Computed values

compound	system	functional	bond length N-H [Å]	bond length N-C [Å]	bond length N-La (to the surface) [Å]	shortest hydrogen-bond length from H to its acceptor (donated to O) [Å]	height above the adsorbate-free surface's top heavy atom [Å]
unfunctionalized (0001) face of hexagonal La2O3	N atom (bonded to 2 H and C, and to La of the surface; donating 2 H bonds to O) of intact adsorbed aniline, coverage = 0.83/nm2	r2SCAN+rVV10	1.02	1.38	2.97	2.15	2.3